{"compound": "W2SSe3", "space_group": "P-6m2", "system": "-3% uniaxial strain along [11-20]", "method": "DFT (LDA)", "total energy per atom referenced to zero strain [meV per atom]": 12.34, "uniaxial stress σ (positive in tension) [GPa]": -7.318}
{"compound": "tetragonal C1 N1 Ti1 V1", "space_group": "P4/mmm", "system": "+1% [001] uniaxial strain", "method": "DFT-PBEsol", "remark": "doubtful", "total energy per atom referenced to zero strain [meV per atom]": 1.528}
{"compound": "tetragonal Hf1 O8 Ti2 Zr1", "space_group": "I4̄", "system": "+1.2% biaxial strain parallel to (001)", "method": "DFT-PBE", "total energy per atom referenced to zero strain [meV per atom]": 4.011, "mean in-plane normal stress in the tension-positive convention [GPa]": 5.138}
{"compound": "BiSb5Te9", "system": "sheet, +1% uniaxial strain along a shortest lattice vector", "method": "PET-OMat-S (machine-learned potential)", "total energy per atom referenced to zero strain [meV per atom]": 0.534, "in-plane uniaxial stress (+ tensile, − compressive) [N/m]": 0.467}
{"compound": "eta2-AlCu", "space_group": "C2/m", "system": "+2.4% [001] uniaxial strain", "method": "PET-MAD-S 1.6 (machine-learned potential)", "total energy per atom referenced to zero strain [meV per atom]": 3.644, "uniaxial stress σ (positive in tension) [GPa]": 3.506}
{"compound": "rhombohedral Si9 Sn7", "space_group": "R3m", "system": "-1.5% biaxial strain parallel to (0001)", "method": "DFT-PBEsol", "total energy per atom referenced to zero strain [meV per atom]": 4.688, "mean in-plane normal stress in the tension-positive convention [GPa]": -1.891}
{"compound": "double perovskite barium yttrium niobate", "system": "+1.5% biaxial strain parallel to (001)", "method": "PET-MAD-S 1.6 (machine-learned potential)", "total energy per atom referenced to zero strain [meV per atom]": 6.323, "mean in-plane normal stress in the tension-positive convention [GPa]": 4.347}
{"compound": "Mg2PtPd", "space_group": "Fm-3m", "system": "+1% uniaxial strain along [111], other dimensions held", "method": "EAM (force field)", "total energy per atom referenced to zero strain [meV per atom]": 1.293, "uniaxial stress σ (positive in tension) [GPa]": 2.293}